First-principles data

| Formula | Symmetry | Functional | Result |
|---|---|---|---|
| V₂TiO₄ | Ama2, orthorhombic | r2SCAN+U | stabilization energy of the most stable spin configuration found, collinear or not, relative to the trial's own configuration 0.0 meV per magnetic atom; energy gain of noncollinear order at fixed geometry 2.5 meV per magnetic atom; E(lowest collinear) − E(noncollinear) 0.0 meV per magnetic atom; noncoplanar stabilization energy relative to the most stable coplanar or collinear spin configuration 0.0 meV per magnetic atom; ΔE = E(FM) − E(lowest order, noncollinear included) 206 meV per magnetic atom; magnetisation μ₀M with spins free to rotate 0.00 T |
| K3OsNb2O9 | P-3m1 | r²SCAN | stabilization energy of the most stable spin configuration found, collinear or not, relative to the trial's own configuration 23.4 meV per magnetic atom; energy gain of noncollinear order at fixed geometry 13.5 meV per magnetic atom; angle between the closest noncollinear magnetic moments 120 °; E(lowest collinear) − E(noncollinear) 12.8 meV per magnetic atom; noncoplanar stabilization energy relative to the most stable coplanar or collinear spin configuration 0.0 meV per magnetic atom; ΔE = E(FM) − E(lowest order, noncollinear included) 205 meV per magnetic atom |
| CuMoO3 | R-3m | r2SCAN+U+rVV10 | stabilization energy of the most stable spin configuration found, collinear or not, relative to the trial's own configuration 0.0 meV per magnetic atom; energy gain of noncollinear order at fixed geometry 0.0 meV per magnetic atom; E(lowest collinear) − E(noncollinear) 0.0 meV per magnetic atom; noncoplanar stabilization energy relative to the most stable coplanar or collinear spin configuration 0.0 meV per magnetic atom; ΔE = E(FM) − E(lowest order, noncollinear included) 7 meV per magnetic atom; magnetisation μ₀M with spins free to rotate 0.00 T |
| MnLi₂GeO₄ | Pmn2₁, orthorhombic | r2SCAN+U | stabilization energy of the most stable spin configuration found, collinear or not, relative to the trial's own configuration 0.0 meV per magnetic atom; energy gain of noncollinear order at fixed geometry 0.0 meV per magnetic atom; E(lowest collinear) − E(noncollinear) 0.0 meV per magnetic atom; noncoplanar stabilization energy relative to the most stable coplanar or collinear spin configuration 0.0 meV per magnetic atom; ΔE = E(FM) − E(lowest order, noncollinear included) 4 meV per magnetic atom; magnetisation μ₀M with spins free to rotate 0.00 T |
| Fe₃S₂I₅ | I4̄, tetragonal | r2SCAN+U+rVV10 | stabilization energy of the most stable spin configuration found, collinear or not, relative to the trial's own configuration 0.0 meV per magnetic atom; energy gain of noncollinear order at fixed geometry 0.0 meV per magnetic atom; E(lowest collinear) − E(noncollinear) 0.0 meV per magnetic atom; noncoplanar stabilization energy relative to the most stable coplanar or collinear spin configuration 0.0 meV per magnetic atom; ΔE = E(FM) − E(lowest order, noncollinear included) 181 meV per magnetic atom; magnetisation μ₀M with spins free to rotate 0.00 T |
| AlGaInMnO₆ | P3m1, trigonal | r²SCAN | stabilization energy of the most stable spin configuration found, collinear or not, relative to the trial's own configuration 13.5 meV per magnetic atom; energy gain of noncollinear order at fixed geometry 16.5 meV per magnetic atom; angle between the closest noncollinear magnetic moments 120 °; E(lowest collinear) − E(noncollinear) 13.5 meV per magnetic atom; noncoplanar stabilization energy relative to the most stable coplanar or collinear spin configuration 0.0 meV per magnetic atom; ΔE = E(FM) − E(lowest order, noncollinear included) 164 meV per magnetic atom |
| Fe₃Mg₄Cu₃Sb₂O₁₅ | P6̄2m, hexagonal | r2SCAN+U | stabilization energy of the most stable spin configuration found, collinear or not, relative to the trial's own configuration 20.7 meV per magnetic atom; energy gain of noncollinear order at fixed geometry 23.6 meV per magnetic atom; angle between the closest noncollinear magnetic moments 120 °; E(lowest collinear) − E(noncollinear) 20.7 meV per magnetic atom; noncoplanar stabilization energy relative to the most stable coplanar or collinear spin configuration 0.0 meV per magnetic atom; ΔE = E(FM) − E(lowest order, noncollinear included) 292 meV per magnetic atom |
| La2CuTcO6 | P21/c | r2SCAN+U | stabilization energy of the most stable spin configuration found, collinear or not, relative to the trial's own configuration 0.0 meV per magnetic atom; energy gain of noncollinear order at fixed geometry 0.0 meV per magnetic atom; E(lowest collinear) − E(noncollinear) 0.0 meV per magnetic atom; noncoplanar stabilization energy relative to the most stable coplanar or collinear spin configuration 0.0 meV per magnetic atom; magnetisation μ₀M with spins free to rotate 0.18 T; net magnetic moment per magnetic atom with unconstrained spin directions 1.00 μB |
| Fe₇Te₂I₁₀ | C2/m, monoclinic | r2SCAN+U+rVV10 | stabilization energy of the most stable spin configuration found, collinear or not, relative to the trial's own configuration 1.5 meV per magnetic atom; energy gain of noncollinear order at fixed geometry 1.7 meV per magnetic atom; angle between the closest noncollinear magnetic moments 143 °; E(lowest collinear) − E(noncollinear) 1.5 meV per magnetic atom; noncoplanar stabilization energy relative to the most stable coplanar or collinear spin configuration 0.0 meV per magnetic atom; ΔE = E(FM) − E(lowest order, noncollinear included) 41 meV per magnetic atom |
| FeTlO₂ | P2₁, monoclinic | r2SCAN+U | stabilization energy of the most stable spin configuration found, collinear or not, relative to the trial's own configuration 17.6 meV per magnetic atom; energy gain of noncollinear order at fixed geometry 14.0 meV per magnetic atom; angle between the closest noncollinear magnetic moments 134 °; E(lowest collinear) − E(noncollinear) 17.6 meV per magnetic atom; noncoplanar stabilization energy relative to the most stable coplanar or collinear spin configuration 0.0 meV per magnetic atom; ΔE = E(FM) − E(lowest order, noncollinear included) 291 meV per magnetic atom |
| AlScMnO₄ | R3m, rhombohedral | r2SCAN+U | stabilization energy of the most stable spin configuration found, collinear or not, relative to the trial's own configuration 11.1 meV per magnetic atom; energy gain of noncollinear order at fixed geometry 14.4 meV per magnetic atom; angle between the closest noncollinear magnetic moments 120 °; E(lowest collinear) − E(noncollinear) 11.1 meV per magnetic atom; noncoplanar stabilization energy relative to the most stable coplanar or collinear spin configuration 0.0 meV per magnetic atom; ΔE = E(FM) − E(lowest order, noncollinear included) 123 meV per magnetic atom |
| Fe₄Bi₂O₉ | Pbam, orthorhombic | r²SCAN | stabilization energy of the most stable spin configuration found, collinear or not, relative to the trial's own configuration 8.0 meV per magnetic atom; energy gain of noncollinear order at fixed geometry 10.2 meV per magnetic atom; angle between the closest noncollinear magnetic moments 154 °; E(lowest collinear) − E(noncollinear) 8.0 meV per magnetic atom; noncoplanar stabilization energy relative to the most stable coplanar or collinear spin configuration 0.0 meV per magnetic atom; ΔE = E(FM) − E(lowest order, noncollinear included) 292 meV per magnetic atom |
| Rh₄FeCu₃O₉ | P6̄m2, hexagonal | r2SCAN+U+rVV10 | stabilization energy of the most stable spin configuration found, collinear or not, relative to the trial's own configuration 25.7 meV per magnetic atom; energy gain of noncollinear order at fixed geometry 25.8 meV per magnetic atom; angle between the closest noncollinear magnetic moments 120 °; E(lowest collinear) − E(noncollinear) 21.9 meV per magnetic atom; noncoplanar stabilization energy relative to the most stable coplanar or collinear spin configuration 0.0 meV per magnetic atom; magnetisation μ₀M with spins free to rotate 0.00 T |
| Sn₄Mn₃Li₈O₁₅ | Cm, monoclinic | r2SCAN+U | stabilization energy of the most stable spin configuration found, collinear or not, relative to the trial's own configuration 24.7 meV per magnetic atom; energy gain of noncollinear order at fixed geometry 25.3 meV per magnetic atom; angle between the closest noncollinear magnetic moments 120 °; E(lowest collinear) − E(noncollinear) 18.3 meV per magnetic atom; noncoplanar stabilization energy relative to the most stable coplanar or collinear spin configuration 0.0 meV per magnetic atom; ΔE = E(FM) − E(lowest order, noncollinear included) 228 meV per magnetic atom |
| α-Mn₃O₄ | - | r2SCAN+U | stabilization energy of the most stable spin configuration found, collinear or not, relative to the trial's own configuration 0.0 meV per magnetic atom; energy gain of noncollinear order at fixed geometry 0.0 meV per magnetic atom; E(lowest collinear) − E(noncollinear) 0.0 meV per magnetic atom; noncoplanar stabilization energy relative to the most stable coplanar or collinear spin configuration 0.0 meV per magnetic atom; ΔE = E(FM) − E(lowest order, noncollinear included) 44 meV per magnetic atom; magnetisation μ₀M with spins free to rotate 0.00 T |
| Ag11Mg11Fe3AlO3F39 | P1 | r²SCAN | stabilization energy of the most stable spin configuration found, collinear or not, relative to the trial's own configuration 0.0 meV per magnetic atom; energy gain of noncollinear order at fixed geometry 0.0 meV per magnetic atom; E(lowest collinear) − E(noncollinear) 0.0 meV per magnetic atom; ΔE = E(FM) − E(lowest order, noncollinear included) 160 meV per magnetic atom; magnetisation μ₀M with spins free to rotate 0.07 T; net magnetic moment per magnetic atom with unconstrained spin directions 1.67 μB |